Calculated properties

Crystal; Symmetry; Theory; Magnetic moment [μB/atom]
CoSn(PO4)2; C2/m; r2SCAN+U; 0.00